Q: What does r2SCAN+D3(BJ) give for an ultrathin sheet of hexagonal VSe2 (vanadium diselenide) (P6_3/mmc, hexagonal) (1 monolayer)?
A: The electronic DOS in a window of about ±0.2 eV centered on the Fermi energy is 0.487 states/eV per atom, the spin polarisation in the vicinity of the Fermi level is 84.25 % and the highest spin magnetic moment among all atomic sites is 1.314 Bohr magnetons.

Task: estimate the MACE-MPA-0 (machine-learned potential) result for Pb2CdSe2Te (P-3m1).
Answer: E_f -0.47 eV atom⁻¹